Calculated properties

Within DFT-r2SCAN, tetragonal Nb2Rh3Ta in P4/mmm, No. 123 is found to have a unit cell dimension a of 2.853 Å and a lattice parameter c of 11.52 Å. Ni_Co in trigonal Co2Hf3Zn3 in P31m, No. 157 (1 out of 6) was studied in DFT-r2SCAN, where its unit cell dimension a equals 6.749 Å, its lattice parameter c equals 3.258 Å, its average nearest-neighbor distance at the 9-coordinate dopant site equals 2.634 Å and its per-atom volume change ΔV/V0 equals 0.252 %. Within DFT-r2SCAN, In_Au in tetragonal Au2PtZn in P4/mmm, No. 123 (1 out of 16) is found to have a unit cell dimension a of 3.987 Å, a lattice parameter c of 4.017 Å, an average nearest-neighbor distance at the 12-coordinate dopant site of 2.851 Å and a per-atom volume change ΔV/V0 of 0.466 %. Within DFT-r2SCAN, Se substituting for O (site 1 of 2) in 9R-BaRuO3 in R-3m (1 in 18) is found to have a unit cell dimension a of 5.847 Å, a lattice parameter c of 21.99 Å, an average nearest-neighbor distance at the 2-coordinate dopant site of 2.390 Å and a per-atom volume change ΔV/V0 of 6.121 %. Within DFT-r2SCAN, P_S (6-fold site) in monoclinic BiS4ScTl2 in P2/m, No. 10 (1 out of 16) is found to have a unit cell dimension a of 6.952 Å, a cell parameter along the b axis of 3.938 Å, a lattice parameter c of 7.679 Å, an average nearest-neighbor distance at the 6-coordinate dopant site of 2.888 Å and a per-atom volume change ΔV/V0 of -0.960 %. wurtzite CdTe in P63mc, No. 186 was studied in DFT-r2SCAN, where its unit cell dimension a equals 4.636 Å and its lattice parameter c equals 7.602 Å. In the lab, it shows a = 4.57, c = 7.47 Å (wurtzite, 298 K). Within DFT-r2SCAN, orthorhombic Cu5Pt3 in Cmmm, No. 65 is found to have a unit cell dimension a of 7.233 Å, a cell parameter along the b axis of 7.578 Å and a lattice parameter c of 3.802 Å. cubic Hf2RhRu in Fm-3m, No. 225 was studied in DFT-r2SCAN, where its unit cell dimension a equals 6.480 Å, its density equals 13.70 g cm⁻³, its mean NN distance equals 2.806 Å and its minimum interatomic distance equals 2.806 Å. Pt_Pd in rhombohedral CaGa4NiPd2 in R-3m, No. 166 (1 out of 8) was studied in DFT-r2SCAN, where its unit cell dimension a equals 4.193 Å, its lattice parameter c equals 26.82 Å, its average nearest-neighbor distance at the 7-coordinate dopant site equals 2.584 Å and its per-atom volume change ΔV/V0 equals 0.000 %. Within DFT-r2SCAN, rhombohedral CoF6Tl in R-3, No. 148 is found to have a unit cell dimension a of 5.113 Å and a lattice parameter c of 14.23 Å. Within DFT-PBEsol, a (0001)-oriented film of Sc3Zr (film thickness ~8 Å) is found to have a unit cell dimension a of 6.497 Å, a mean NN distance of 3.069 Å and a thickness between the outermost atoms of 4.943 Å. tetragonal Ba2CuSr2 in P4/mmm, No. 123 was studied in DFT-r2SCAN, where its unit cell dimension a equals 6.273 Å and its lattice parameter c equals 6.403 Å. Within DFT-r2SCAN, Y_Ca in monoclinic CaO2 in C2/c, No. 15 (dopant: Y, 5.56%) is found to have a unit cell dimension a of 7.144 Å, a cell parameter along the b axis of 3.551 Å, a lattice parameter c of 6.704 Å, an average nearest-neighbor distance at the 8-coordinate dopant site of 2.336 Å and a per-atom volume change ΔV/V0 of 0.396 %. Si substituting for Sb in ScNi2Sb in Fm-3m (1 in 8) was studied in DFT-PBEsol, where its unit cell dimension a equals 6.139 Å, its average nearest-neighbor distance at the 8-coordinate dopant site equals 2.452 Å and its per-atom volume change ΔV/V0 equals -1.529 %. Within DFT-r2SCAN, tetragonal Al3Ru2 in I4/mmm, No. 139 is found to have a unit cell dimension a of 3.076 Å and a lattice parameter c of 14.29 Å. tetragonal CuTiW in P4/nmm, No. 129 was studied in DFT-r2SCAN, where its unit cell dimension a equals 3.146 Å, its lattice parameter c equals 8.835 Å, its density equals 11.21 g cm⁻³, its mean NN distance equals 2.630 Å and its average bond length from W to its 14 closest atoms equals 2.896 Å. Within DFT-r2SCAN, Na_Ta in D022 Al3Ta (1 out of 9) is found to have a unit cell dimension a of 3.855 Å, a lattice parameter c of 8.542 Å, an average nearest-neighbor distance at the 12-coordinate dopant site of 2.868 Å and a per-atom volume change ΔV/V0 of 1.448 %. In4Al3Sb7 in Imm2 was studied in DFT-r2SCAN, where its unit cell dimension a equals 4.524 Å, its cell parameter along the b axis equals 31.59 Å and its lattice parameter c equals 6.381 Å. Vanadium incorporated on the Mn sublattice in tetragonal LaMnNSi in P4/nmm, No. 129 (1 out of 8) was studied in DFT-r2SCAN (remark: doubtful), where its unit cell dimension a equals 3.849 Å, its lattice parameter c equals 8.730 Å, its average nearest-neighbor distance at the 4-coordinate dopant site equals 2.486 Å and its per-atom volume change ΔV/V0 equals 1.455 %. trigonal Cr2N6NbTi3 in P3m1, No. 156 was studied in DFT-r2SCAN, where its unit cell dimension a equals 3.002 Å and its lattice parameter c equals 14.64 Å. In substituting for Pt in Pt2Al3 in P-3m1 (5.56% In) was studied in DFT-r2SCAN, where its unit cell dimension a equals 4.244 Å, its lattice parameter c equals 5.188 Å, its average nearest-neighbor distance at the 11-coordinate dopant site equals 2.835 Å and its per-atom volume change ΔV/V0 equals 1.539 %. Cd_Tl (site 1 of 2) in monoclinic SbScTe4Tl2 in P2/m, No. 10 (1 out of 8) was studied in DFT-r2SCAN, where its unit cell dimension a equals 7.616 Å, its cell parameter along the b axis equals 4.347 Å, its lattice parameter c equals 8.273 Å, its average nearest-neighbor distance at the 6-coordinate dopant site equals 3.257 Å and its per-atom volume change ΔV/V0 equals -1.605 %. Within DFT-r2SCAN, reidite (O4SiZr) in I41/a, No. 88 is found to have a unit cell dimension a of 4.739 Å and a lattice parameter c of 10.53 Å. In the lab, it shows a = 4.712 Å (scheelite). Within DFT-HSE06, 3R-CuGaO2 is found to have a unit cell dimension a of 2.980 Å and a lattice parameter c of 17.14 Å. Measurements on it find a = 2.98, c = 17.1 Å (delafossite). Bi_Ca in tetragonal B2Ca2O7Si in P-421m, No. 113 (1 out of 8) was studied in DFT-HSE06, where its unit cell dimension a equals 7.114 Å, its lattice parameter c equals 4.897 Å, its average nearest-neighbor distance at the 8-coordinate dopant site equals 2.582 Å and its per-atom volume change ΔV/V0 equals 2.181 %. Within DFT-r2SCAN, Zn_Ag in tetragonal AgCu6 in I4/mmm, No. 139 (1 out of 5) is found to have a unit cell dimension a of 2.614 Å, a lattice parameter c of 25.00 Å, an average nearest-neighbor distance at the 12-coordinate dopant site of 2.658 Å and a per-atom volume change ΔV/V0 of -0.980 %. double perovskite LaMgNaO6W in C2/m, No. 12 was studied in DFT-r2SCAN, where its unit cell dimension a equals 7.768 Å, its cell parameter along the b axis equals 7.858 Å and its lattice parameter c equals 7.873 Å. Within DFT-r2SCAN, orthorhombic AlMo5PtTi in Pmm2, No. 25 is found to have a unit cell dimension a of 4.956 Å, a cell parameter along the b axis of 5.000 Å, a lattice parameter c of 4.969 Å, a density of 10.11 g cm⁻³, a mean NN distance of 2.529 Å and an average bond length from Mo to its 14 closest atoms of 2.891 Å. Within DFT-r2SCAN, cubic Co2CrGe in Fm-3m, No. 225 is found to have a unit cell dimension a of 5.688 Å. Within DFT-r2SCAN, Ti3Ir2NiAl3 in P-62m is found to have a unit cell dimension a of 7.113 Å and a lattice parameter c of 3.018 Å. Within DFT-r2SCAN, Hg_Zn in monoclinic Ag2S4SiZn in Pc, No. 7 (1 out of 4) is found to have a unit cell dimension a of 6.477 Å, a cell parameter along the b axis of 6.617 Å, a lattice parameter c of 10.20 Å, an average nearest-neighbor distance at the 4-coordinate dopant site of 2.543 Å and a per-atom volume change ΔV/V0 of 1.815 %. Within DFT-r2SCAN, Zr_Ca in hexagonal Al2CaNi3 in P6/mmm, No. 191 (1 out of 6) is found to have a unit cell dimension a of 5.198 Å, a lattice parameter c of 3.762 Å, an average nearest-neighbor distance at the 18-coordinate dopant site of 3.079 Å and a per-atom volume change ΔV/V0 of -1.431 %.